Computed values

Q: What does DFT-PBEsol give for a (11-20)-oriented surface of ordered CuIn0.5Al0.5O2 (R-3m, rhombohedral) (6.1 Å thick layer)?
A: The EA is 4.27 eV.

Task: estimate the r2SCANh result for the (010) surface of TlVO3 (Pbcm) (11.0 Å film).
Answer: EA 3.88 eV

Q: What does HSE06@PBE give for a (1 0 0)-oriented surface of Cd2HgF6 (Immm, orthorhombic) (7.7 Å thick layer)?
A: The EA is 4.82 eV.

Task: estimate the HSE06@PBE result for a (1 0 0)-oriented surface of ordered Ge0.25Si0.75 (C2/m, monoclinic) (H-passivated thin film, t = 19.0 Å).
Answer: EA 3.59 eV